DFT results

| Crystal | Symmetry | Functional | Average volume per atom [A^3/atom] |
|---|---|---|---|
| MgZr2Nb | #12 | r2SCAN | 22 |
| CaFeGe2 | #11 | r2SCAN | 19 |